Calculated properties

According to r²SCAN, tetragonal Sr₃Sc₂Ag₂O₅Se₂ (space group I4/mmm, tetragonal) has a harmonic mean of the directional hole effective masses of 0.829 m_0.
At the r²SCAN level, MnAlGe (space group Pnma) shows an enthalpy of formation of 0.0 eV per atom.
At the PET-OMat-S (machine-learned potential) level, rhombohedral Ti₂Fe₃P₂ (space group R3m, rhombohedral) shows an elastic tensor component C44 of 110.6 GPa, a Poisson's ratio ν_H in the Hill approximation of 0.274, a v_L (polycrystal) of 7.409 km s⁻¹, a polycrystalline transverse sound velocity of 4.132 km s⁻¹ and a Debye temperature from elastic constants of 595.9 K.
At the GGA-PBEsol level, monoclinic InBiO₂ (space group C2/m, monoclinic) shows a cell volume per atom of 17 Å³/atom.